Simulation summary

formula; space group; case; functional; remark; result
the aqueous cleavage of the Si-Si bond of Si(OH)-Si at a corner of a ten-atom cage cut from silicon and capped with H, as on a (111) face (a cluster model of silicon) by HF2⁻ with NH4⁺; -; 3 further explicit waters, etchant at 1 mol/L, its parts already together, associative path; ωB97M-V/SMD//B3LYP-D4; "this method missed its lab check; no saddle was found, so a constrained structure stands in for it"; Gibbs free energy of TS2 (Si–Si cleavage and H transfer) relative to the separated reactants at 25 °C 66.9 kJ mol⁻¹
amorphous In-Zn-O with In:Zn = 1:3; -; O atom (bonded to 3 Zn at 1.85 to 1.89 Å), pristine structure from quench run 6; LAK on r2SCAN geometries; "such values missed their lab check; a learned potential made the glass"; electric quadrupole coupling constant C_Q of the O-17 nucleus 4.29 MHz
2H-AlN; -; (C_{N} + V_{N}) complex, charge +1, Cs symmetry, local vibrational mode: the only one, mainly a stretch of Al-C; r2SCAN; may lie within the host's longitudinal optical band; vibrational frequency in the harmonic approximation 920 1/cm
uncovered (111) face of copper; -; "C atom (in CO; bonded to O, and to 3 Cu of the surface) of the adsorbed product of the step CoCp(CO)2 → Co(C5H5)(CO)* + CO*, adsorbed at an areal density of 1.14/nm²"; RPBE ΔSCF on r2SCAN+rVV10 geometries; "its lab check passed, but had no case like this; not fully relaxed in its magnetic state; the product may have lower forms"; C 1s BE (vs. E_F, one-point calibration to experiment) 285.56 eV
single Hf adatom at a close-packed step of fcc Co(100); -; -; transition-state theory on RPBE; "the same calculation in r2SCAN+rVV10 missed its lab check on barriers; the adatom is metastable, as it's lower once it enters or rearranges the surface"; "terrace hopping rate per path at 25 °C 17000 s⁻¹; terrace hopping rate per path at 100 °C 660000 s⁻¹; terrace hopping rate per path at 250 °C 4.2e+07 s⁻¹; terrace hopping rate per path at 400 °C 4.3e+08 s⁻¹"
amorphous multicomponent oxide with In, Ga and Zn cations in a mole ratio of 5:1:6; -; "O atom (bonded to 2 In and 1 Zn; to 2 In and 2 Zn without the defect; 3.97 Å from the defect) at interstitial H (charge -1; as a hydroxyl; nearest metals Zn at 2.3 Å, In at 2.5 Å, Ga at 2.8 Å, In at 3.0 Å and Zn at 3.2 Å)"; r2SCAN; "not checked against measurements; a learned potential made the glass; it may ionize in a larger cell; metals trap two of the electrons, and in HSE06 such forms are almost never as stable as charge +1; includes a lasting rearrangement of the glass; without the cell's charged background, about 0.2 eV higher per unit of positive charge; with the core hole its sign may differ"; "O 1s BE shift (initial state only) vs. mean O BE of the defect-free film -0.41 eV; ΔE_B(O 1s, initial state) with respect to the same site in the defect-free cell -0.27 eV"
amorphous Si2N2O with 1.7 NH2, 3.4 OH and 3.4 NH per nm²; -; "Br atom (bonded to Hf; one of 4 alike) of intact adsorbed HfBr4, coverage 0.85 per nm²"; PBEsol ΔSCF on r2SCAN+rVV10 geometries; "its lab check passed, but had no case like this; one small patch, and a learned potential made the glass; the surface is metastable, as it has a lower form"; Br 3d5/2 BE (vs. E_vac of the adsorbate-free surface, one-point calibration to experiment) 73.90 eV
interstitial H near the interface of Si3N4 on Si(111); -; 5.8 Å into the Si from interface 1, bonded to 2 Si at charge +1, bonded to 1 Si at charge -1; HISS; "one site in one model; the same calculation in HSE06 missed its lab check"; defect effective U parameter centered on charge state 0 -0.05 eV
surface-fluorinated monoclinic HfO2(001) bearing 7.6 bridging fluorine atoms per square nanometer; -; C atom (bonded to 3 H and C) of intact adsorbed acetic acid, adsorbed at an areal density of 0.95/nm²; r2SCAN ΔSCF on r2SCAN+rVV10 geometries; "not checked against measurements; one of several forms of this termination; the surface is metastable, as it has a lower form"; "C 1s binding energy shift relative to C bonded to 3 H and C in gas-phase AcOH -0.03 eV; initial-state contribution to the C 1s core-level shift relative to C bonded to 3 H and C in gas-phase AcOH 0.96 eV; C 1s final-state shift vs. C with 3 H and one C as nearest neighbors in AcOH vapor -0.99 eV"
RhAl; Pm-3m; Ge diffusion via vacancies, substituting for Al, as a complex with a vacant Al site; r2SCAN; "this method missed its lab check; an upper bound"; diffusion activation energy at constant vacancy concentration 1.90 eV
(CH3)3SiCl adsorbed on the clean TiC(100) surface; -; intact molecule, surface coverage 0.82 nm^-2; r2SCAN+rVV10; at best metastable, as a reacted form is lower in r2SCAN+rVV10; "net Bader charge of the adsorbate -0.05 e; adsorption-induced work function change -0.68 eV"
excess helium atom in a-WSi2; -; averaged over structural models, ZPE neglected; RPBE on rescaled r2SCAN geometries; "not checked against measurements; for H in metallic glasses such barriers are mostly above the measured ones; a learned potential made the glass"; activation energy of permeability per atom relative to He gas 3.78 eV
diffusion of the pair of substitutional Ge and a vacancy on Al sites in bulk Al3Sc; -; -; RPBE; the same calculation in r2SCAN missed its lab check; migration barrier E_m 1.05 eV
amorphous multicomponent oxide with In, Ga and Zn cations in a mole ratio of 4:2:3; -; "O atom (of a hydroxyl; neighbours Ga at 1.89 Å (which has 5 O), Zn at 1.93 Å (4 O); H at 0.995 Å; 0.99 Å from the defect) at interstitial H (charge +1; as a hydroxyl; nearest metals Ga at 2.3 Å, Zn at 2.4 Å, Ga at 2.8 Å, In at 3.1 Å and Zn at 3.2 Å), 1 eV broadening applied, energy calibrant: measured ZnO peak"; r2SCAN with a full core hole; "not checked against measurements; a learned potential made the glass"; cross-section at the top of the only O K-edge NEXAFS peak 1.48 Mb
amorphous multicomponent oxide with In, Ga and Zn cations in a mole ratio of 2:3:1; -; "O atom (neighbours Ga at 1.79 Å (which has 4 O), In at 2.11 Å (5 O), In at 2.14 Å (6 O); 3.22 Å from the defect) at an O vacancy with one H 2.5 Å away (charge -1; as H on metal; the missing O was bonded to 2 Ga and 1 Zn; the metals nearest to the vacant site are Ga at 1.4 Å, Zn at 1.6 Å, Ga at 2.9 Å, Ga at 3.4 Å and Zn at 3.4 Å)"; HSE06 ΔSCF on r2SCAN geometries; "not checked against measurements; a learned potential made the glass; metals trap two of the electrons, and in HSE06 such forms are almost never as stable as charge +1; without the cell's charged background, about 0.2 eV higher per unit of positive charge"; O 1s XPS binding energy shift vs. the mean over O atoms in the defect-free film -0.11 eV
tetragonal P42/nmc ZrO2 with Al and V substituting 3.12% and 3.12% of the cations, respectively; -; σ = 0, single SQS configuration, Zr30AlVO64; HSE06; not checked against measurements; "short lattice constant of the pseudocubic cell 5.066 angstrom; middle pseudocubic lattice parameter 5.067 angstrom; longest pseudocubic lattice constant 5.211 angstrom"